DFT results

* Zn3Rh4Sb(100) slab (space group I4/mmm, tetragonal), 4.3 Å thin film: DFT (r2SCAN) average nearest-neighbor distance 2.583 Å, film thickness (nucleus to nucleus) 2.738 Å, shortest interatomic contact 2.563 Å
* BiK2Rb (space group P-6m2, hexagonal): DFT (PBEsol) calculated energy gap 0.00 eV
* NbNi (space group P4/mmm), (110) surface, 7.6 Å film: DFT (r2SCAN) work function φ 4.15 eV
* Rh8Cu (space group I4/mmm), (110) surface, 22.6 Å film: BEEF-vdW work function φ 5.33 eV
* TaTi5N6 (space group C2/m, monoclinic): DFT (PBEsol) calculated energy gap 0.00 eV
* InPtRh2 (space group P4/mmm, tetragonal), Zn_In, substitution level 1/8: DFT (r2SCAN) substitution energy 0.35 eV
* Hf3Rh2PdAl3 (space group P-62m), (10-10) surface, 12.3 Å film: DFT (PBEsol) specific surface energy 2.31 J/m2
* coesite (SiO2), Bi_Si (site 2 of 2), substitution level 1/8: r²SCAN+rVV10 calculated largest energy gap near the Fermi level 4.131 eV, calculated energy separation between the highest filled and lowest empty states 0.677 eV; vs experiment: undoped SiO2 (quartz, P3121): band gap 9.0 eV (approximate)
* Ga3PdIr2 (space group P4/mmm, tetragonal): DFT (PBEsol) volume 14.0 A^3/atom
* Ga2SeTe2 (space group Cc, monoclinic), P_Se, substitution level 1/6: DFT (PBEsol) substitution energy 1.68 eV
* ordered GaAs0.25Sb0.75 (space group P-4m2, tetragonal), Al_Ga (next to 2 As and 2 Sb), substitution level 1/16: DFT (r2SCAN) substitution energy -0.19 eV
* Ru2VNb(110) slab (space group P4/mmm, tetragonal), 4.1 Å thin film: DFT-LDA DOS near EF (about ±0.2 eV) 1.470 states/eV per atom
* CoPt4 (space group I4/mmm), Ni substituting for Co, 1 in 5: SOGGA DOS near EF (about ±0.4 eV) 1.310 states/eV per atom, electron spin polarization in an energy window around EF -17.35 %, total spin moment per cell 13.44 Bohr magnetons, largest on-site spin moment 1.998 Bohr magnetons
* W2MgO6 (space group Pmn21, orthorhombic), S_O (site 1 of 4), substitution level 1/24: vdW-DF-cx DOS near EF (about ±0.4 eV) 0.328 states/eV per atom
* ZrS2(100) slab (space group P21/m, monoclinic), 9.6 Å thin film: DFT (PBEsol) CBM depth below vacuum 4.99 eV
* Ti2W3N5 (space group P-6m2), neutral W vacancy (site 1 of 2), 40-atom cell, from the pure elements: hybrid DFT (HSE06) (remark: doubtful: it includes the strain energy of another functional's geometry) formation energy E_f 3.42 eV
* In3Se2S2 (space group C2/m, monoclinic): hybrid DFT (HSE06) calculated energy gap 0.00 eV
* InSbS (space group Cm), sheet, 1 layer: HSE06+D3 calculated energy gap 1.86 eV
* NiAs-type TiSe (space group P63/mmc, hexagonal), Pt_Ti, substitution level 1/18: DFT (r2SCAN) DOS near EF (about ±0.4 eV) 0.721 states/eV per atom
* RhTeBr (space group P3m1, trigonal), 2D form, 2-layer stack: DFT-LDA calculated minimum direct band gap 0.881 eV
* MoZnO4 (space group P2/c, monoclinic), Br_O (2-fold site), substitution level 1/16: DD-r²SCANH calculated largest energy gap near the Fermi level 2.806 eV, calculated energy separation between the highest filled and lowest empty states 2.806 eV, total spin moment per cell 1 Bohr magnetons, largest on-site spin moment 0.497 Bohr magnetons; vs experiment: undoped MoZnO4 (wolframite, P2/c): band gap 3.22 eV
* Cu5Si10Ge2P13 (space group Cm, monoclinic), pair in the close arrangement: PET-OMat-S (machine-learned potential) defect–defect interaction energy (negative if attractive) -0.389 eV
* CoMgAs (space group Pnma, orthorhombic): DFT (PBEsol) ΔEf -0.43 eV atom⁻¹
* HfTiGe (space group I4/mmm), (001) surface, 22.1 Å film: DFT-LDA (remark: doubtful: it includes the strain energy of another functional's geometry) specific surface energy 1.95 J/m2
* CuPt3Ba2 (space group R-3m, rhombohedral): DFT (PBEsol) DOS near EF (about ±0.4 eV) 0.427 states/eV per atom, Voigt–Reuss–Hill shear modulus 38.91 GPa, aggregate Young's modulus Y (VRH) 104.1 GPa, C11 174.5 GPa, C12 80.40 GPa, C13 71.78 GPa
* Al4ZnAg3Ba2 (space group P-4m2, tetragonal), neutral V_Zn, calculated in a cell of 40 atoms: hybrid DFT (HSE06) DOS near EF (about ±0.4 eV) 0.527 states/eV per atom
* RbO4Br (space group Pnma, orthorhombic), neutral V_O (site 1 of 3), calculated in a cell of 48 atoms: DD-RSH-CAM calculated largest energy gap near the Fermi level 8.457 eV, calculated energy separation between the highest filled and lowest empty states 8.457 eV
* LiRuO3 (space group C2/m), N substituting for O (site 2 of 2), 16.7% N: DFT (PBEsol) unit-cell edge length a 4.977 Å, b-axis lattice constant 8.759 Å, cell length c 4.973 Å, ΔV/V (per-atom volumes) 3.394 %
* Bi2SrO6 (space group P-31m, trigonal), P_O, substitution level 1/18: r²SCAN+D3(BJ) substitution energy 2.07 eV
* Au3Ni (space group C2/m, monoclinic), Zn_Ni, substitution level 1/8: DFT (r2SCAN) (remark: doubtful: it includes the strain energy of another functional's geometry) substitution energy -0.88 eV
* SnIn3Pd12 (space group P4/mmm, tetragonal), Hg_In (site 1 of 2), substitution level 1/6: DFT (r2SCAN) unit-cell edge length a 4.001 Å, cell length c 16.01 Å, ⟨dNN⟩ (dopant site, 12-fold coordination) 2.843 Å, ΔV/V (per-atom volumes) 0.145 %
* SnFe3(111) slab (space group Pm-3m, cubic), 6.5 Å thin film: DFT (r2SCAN) net magnetic moment μ 2.05 μB per atom